DFT results

DFT-r2SCAN predicts that Rh3PtCu4 (P2/m) (at 12 GPa) has a lattice constant a of 5.259 Å, a unit-cell parameter b of 2.644 Å, a length of lattice vector c of 7.112 Å, a density of 12.73 g/cc, an average nearest-neighbour interatomic distance of 2.534 Å and a shortest Cu–neighbor distance in the first coordination shell of 2.498 Å.
DFT-r2SCAN gives Cu2SrSnSe4 (I-42m) (at 2 GPa) a lattice constant a of 6.761 Å, a length of lattice vector c of 8.353 Å, a density of 5.648 g/cc, an average nearest-neighbour interatomic distance of 2.572 Å, a shortest Se–neighbor distance in the first coordination shell of 2.491 Å and a maximum first-shell Se–neighbour separation r_max of 2.523 Å.